Calculated properties

A (1 0 1)-oriented surface of tetragonal Cu₂PdHf₂ in No. 127 (film 12.3 angstroms in thickness) was studied in HISS, where its calculated E_gap equals 0.0 eV.
tetragonal Mo₄WTi₅Ta₂ in No. 139 was studied in HSE06 hybrid DFT, where its calculated E_gap equals 0.0 eV.